crystal & case & functional & remark & result \\
\hline
C2* on N/Ti-terminated TiN(100) & - & RPBE//rev-vdW-DF2 & the same calculation in rev-vdW-DF2 missed its lab check & formation energy ΔE$_f$ with respect to gaseous CH$_4$ and H$_2$ 5.75 eV \\
OH-terminated α-Al$_2$O$_3$(0001) with a bridging OH density of 15.3 nm⁻² & ordered monolayer of the silanetriol C18H40O3Si (O-H* + R-Si(OH)3 → O-Si(OH)2R* + H2O, R = octadecyl), 3.41 molecules per nm², 2 per cell & r2SCAN+rVV10 on rev-vdW-DF2 geometries & not checked against measurements; the silanes aren't cross-linked & monolayer formation energy per molecule from the uncoated substrate and the vapor (negative values favorable) -1.83 eV \\
Ti(CH3)2Cp2 adsorbed on Si-terminated TiSi(210) (axes b < c < a) & - & r2SCAN+rVV10//rev-vdW-DF2 & the same calculation in rev-vdW-DF2 missed its lab check on binding energies & harmonic Gibbs free energy of adsorption at 10 Pa and 200 °C 0.24 eV; harmonic Gibbs free energy of adsorption at 10 Pa and 300 °C 0.51 eV; harmonic Gibbs free energy of adsorption at 10 Pa and 400 °C 0.79 eV \\
monoclinic HfO$_2$ & palladium atom occupying a hafnium lattice site, net spin 2 μB at charge +2 and 1 μB at charge +1 & HISS & - & mass-weighted displacement ΔQ between charge states +2 and +1 3.45 amu^½ Å; maximum displacement of any atom between the q = +2 and q = +1 geometries 0.17 Å \\